DFT results

According to r2SCAN+SOC, Cd substituting for Pd (12-fold site) in SrPd3P (C2/m) (1 in 18) has a N(E) within ~0.4 eV of E_F of 0.373 states/eV per atom. At the r²SCAN level, orthorhombic Sn4IrPt3La2 (#21) shows a N(E) within ~0.4 eV of E_F of 0.554 states/eV per atom. According to r²SCAN, silver incorporated on the copper sublattice (Ag_Cu) in tetragonal CuZrGe (#129) (1 of 8 replaced) has a N(E) within ~0.4 eV of E_F of 0.373 states/eV per atom. At the AM05 level, CaPd4Ga6 (P-6m2) shows a N(E) within ~0.4 eV of E_F of 0.353 states/eV per atom.